Computed values

formula & symmetry & system & functional & result \\
\hline
Hf2Ti2CN3 & P-3m1 & on the lattice of Hf2Zr2CN3 & optB86b-vdW & average DOS within approximately ±0.2 eV of the Fermi level 0.358 states/eV per atom \\
Sc3Ga & No. 139 & - & LDA & average DOS within approximately ±0.2 eV of the Fermi level 1.210 states/eV per atom; ⟨vF⟩ 1.948 10⁵ m/s \\